DFT results

When In2AlGaSSe3 (No. 156) (-0.8% uniaxial strain along [1-100]) is calculated with PBE+D3(BJ), the mean transverse strain is 0.191 %.

We ran DFT (PBEsol) on HfZrO4 (Pmmn) (-1% biaxial strain in the (001) plane) (remark: without LO-TO splitting) and found that its highest zone-center phonon is 685 cm-1.

When Ga2TeSe (No. 156) (+0.8% biaxial strain in the (0001) plane) is calculated with PBE+D3(BJ), the energy relative to the unstrained cell is 0.810 meV/atom and the mean in-plane stress, positive in tension is 0.697 GPa.

We ran DFT (PBE) on WSiC2 (P63mc) and found that its density of states within about 0.2 eV of the Fermi level is 0.367 states/eV per atom.

When SnO2 (No. 74) is calculated with MACE-MPA-0+D3(BJ) (machine-learned potential), the formation energy is -1.57 eV/atom. In experiments on SnO2 (cassiterite, P42/mnm), the formation enthalpy is -2.01 eV/atom (298 K).

We ran DFT (PBEsol) on Pb2ZrTiO6 (No. 38) and found that its hole mass (harmonic mean over directions) is 0.545 m_e.

When Na2SbNO6 (No. 155) is calculated with DFT (PBEsol), the formation energy is -1.03 eV/atom.

We ran DFT (PBEsol) on TiNi3 (Pm-3m) (on the lattice of FeNi3) and found that its largest spin moment on one atom is 0.000 μB, its Poisson's ratio (Hill average) is 0.301, its longitudinal speed of sound in a polycrystal is 7.149 km/s, its transverse speed of sound in a polycrystal is 3.812 km/s and its elastic Debye temperature is 577.1 K.

We ran SCAN on Ti2SiGe3 (No. 5) and found that its density of states within about 0.2 eV of the Fermi level is 0.343 states/eV per atom.

We ran DFT (PBE) on TaNb3Se6 (No. 6) (-1% biaxial strain in the (001) plane) and found that its volume is 20.4 Å³/atom.

We ran DFT (PBEsol) on Ti2NbVO8 (No. 71) (-0.8% biaxial strain in the (010) plane) and found that its magnetic moment is 0.17 μB/atom.

When a 2D sheet of MoWTe3S is calculated with DFT (PBEsol), the ionization potential is 4.92 eV.

When PdAl (No. 62) is calculated with DFT (r2SCAN), the density of states within about 0.2 eV of the Fermi level is 0.250 states/eV per atom.

When ScTaC2 (No. 166) is calculated with DFT (PBEsol), the volume is 11.4 Å³/atom.

We ran PBEsol+U on 4H-ZnS (P63mc) and found that its hole mass (harmonic mean over directions) is 0.400 m_e. Measurements on ZnS (phase not stated) find a hole mass of 0.58 m_e (300 K, zincblende and wurtzite not distinguished).

When Al2O3 (Pna21) (+1% biaxial strain in the (001) plane) is calculated with rigid-ion Morse (force field), the energy relative to the unstrained cell is 2.443 meV/atom and the mean in-plane stress, positive in tension is 4.450 GPa.